Computed values

Within r²SCAN+rVV10, ordered GeS1.25Te0.75 in P3m1 is found to have a theoretical E_gap of 0.0 eV. Within DFT (LDA), CsCl-type rhodium aluminide (-2% isotropic strain within the (111) plane) (remark: without LO-TO splitting) is found to have a highest Γ-point phonon frequency of 328 cm-1. Cd5S2Se2Te in R3m was studied in DFT-r2SCAN, where its volume equals 29 Å3/atom. Within DFT-HSE06, potassium hexafluoroniobate (KNbF6) in Fm-3m is found to have a theoretical lowest direct band-gap energy E_dir of 7.845 eV. BaZn2Sn3 in P6/mmm was studied in TM (remark: doubtful: it includes the strain energy of another functional's geometry), where its formation energy from the elements equals -0.3 eV atom⁻¹. Li3O in P-31m was studied in r²SCAN+SOC, where its volume equals 15 Å3/atom. Within DFT-HSE06, In2Ga3P3TeSe2 in Pmm2 (remark: doubtful) is found to have a theoretical E_gap of 0.4 eV. Within DFT-r2SCAN, BaMgIn3 in I-4m2 ((001) biaxial strain, ε_∥ = +1%, ε_⊥ = 0) is found to have a wavenumber of the lowest-lying optical phonon at the Brillouin zone centre (negative if imaginary) of 46.02 cm-1. IrPdCuGa in F-43m was studied in PET-MAD-S 1.6 (machine-learned potential), where its compression modulus equals 207 GPa. Within DFT-HSE06, wurtzite-stannite MgCu2SiSe4 (ε_[010] = +1.2%, uniaxial) is found to have a theoretical lowest direct band-gap energy E_dir of 2.104 eV. Within optB88-vdW, HfTiMoAu in P4mm (remark: doubtful) is found to have a density of states N(E) averaged over approximately E_F ± 0.2 eV of 0.771 states/eV per atom. Within DFT-PBEsol, CsRbNaAlH6 in F-43m (+0.5% isotropic strain within the (001) plane) (remark: without LO-TO splitting) is found to have a highest Γ-point phonon frequency of 1438 cm-1. Au2CrO2 in P-3m1 (+1% isotropic strain within the (0001) plane) was studied in HISS, where its theoretical E_gap equals 0.0 eV. Within B3PW91, In3BN3P in P3m1 is found to have a theoretical lowest direct band-gap energy E_dir of 0.365 eV. Within DFT-HSE06, Au4MnCu in P2/m (remark: doubtful: the cell and its end members may not have kept one structure) is found to have a formation energy referenced to the I4/mmm phases of Au2Cu and Au2Mn of 18.46 meV per atom. Within PET-MAD-S 1.6 (machine-learned potential), Ag5ScF8 in C2/m is found to have a compression modulus of 48 GPa.